ZrSi₂ in Cmcm, Clᵢ diffusion, at the energy minimum Cl displaces one Si atom and sits on its lattice site
functional: RPBE on rescaled r2SCAN geometries
remark: not checked against measurements; reaching this path from the most stable site may cost more
classical energy barrier to three-dimensional migration (no ZPE): 2.30 eV
activation energy for three-dimensional migration including r2SCAN zero-point energy: 2.31 eV